Calculated properties

LiBaScS3 in Cmcm
functional: r2SCAN meta-GGA
conduction-band effective mass: 0.58 m_e

RbAgTiBr6 in P312
functional: r²SCAN+rVV10
conduction-band effective mass: 5.00 m_e

Cs2KLiTe2 in Ibam
functional: r²SCAN+rVV10
conduction-band effective mass: 0.28 m_e

KPb2ScCl8 in P2/m
functional: r²SCAN+rVV10
conduction-band effective mass: 1.30 m_e

C14H13IN2O5 in Cc
functional: r²SCAN+rVV10
conduction-band effective mass: 21.00 m_e

CaBi2ScO6 in R3
functional: r2SCAN meta-GGA
conduction-band effective mass: 1.10 m_e

LiTl3U3S8 in R-3m
functional: r²SCAN+rVV10
conduction-band effective mass: 4.40 m_e

SrPaNb2O8 in I-4
functional: r2SCAN meta-GGA
conduction-band effective mass: 12.00 m_e

cubic perovskite RbUO3
functional: r²SCAN+U
conduction-band effective mass: 1.90 m_e

CaYV2O6 in P21
functional: r²SCAN+U
conduction-band effective mass: 4.10 m_e

RbCdTiCl6 in Cc
functional: r²SCAN+U+rVV10
conduction-band effective mass: 18.00 m_e

hexagonal Ho(OH)3
functional: r2SCAN meta-GGA
conduction-band effective mass: 0.59 m_e

Na2LuMoO4(PO4) in Ibca
functional: r2SCAN meta-GGA
conduction-band effective mass: 4.50 m_e

CaMnF4 in C2/c
functional: r²SCAN+U
conduction-band effective mass: 0.56 m_e

K2UAs2Se6 in P-1
functional: r²SCAN+rVV10
conduction-band effective mass: 21.00 m_e

Ag3NbTe2Se2 in Cmm2
functional: r²SCAN+rVV10
conduction-band effective mass: 1.20 m_e